First-principles data

Formula, Space group, System, Functional, Remark, Result
Co2 Ge2 Si1, P-3m1, -, MS2, -, average volume per atom 12.8 Å^3/atom
Ag1 Fe1 O6 Sr2, R-3, -, MS-PBEl, -, average volume per atom 12.5 Å^3/atom
RuPtAl2, Pmmm, -, MACE-MPA-0 (machine-learned potential), -, GH 90.44 GPa; Young's modulus E in the Hill approximation 238.5 GPa; Poisson's ratio νH in the Hill approximation 0.318; longitudinal wave velocity of the polycrystalline aggregate 5.704 km/s; transverse elastic wave velocity in the polycrystal 2.944 km/s; Debye temperature derived from elastic moduli 407.9 K
Au3 Li1, P4/mmm, -, r²SCAN+SOC, doubtful, ⟨vF⟩ 10.17 10⁵ m/s
Ag2 In2 S3 Se1, C2, +1.5% biaxial (001) strain at constant perpendicular cell length, SevenNet-l3i5 (machine-learned potential), -, strain-induced change in total energy 3.939 meV/atom; average in-plane stress (σxx + σyy)/2 (tensile > 0) 1.556 GPa
Mg3Y6Cu2Ni, Cmmm, +1% biaxial strain in the (010) plane, PET-OMat-S (machine-learned potential), without LO-TO splitting, ω_max(Γ) 225 cm⁻¹
Br1 H1 S1 Tl2, P2_1/m, uniaxial [100] strain of +2%, RS-DDH, -, calculated minimum vertical band gap 2.791 eV
Si1 Ta1, Pnma, "+1% strain along [001], no Poisson relaxation", SevenNet-0 (machine-learned potential), without LO-TO splitting, ω_max(Γ) 372 cm⁻¹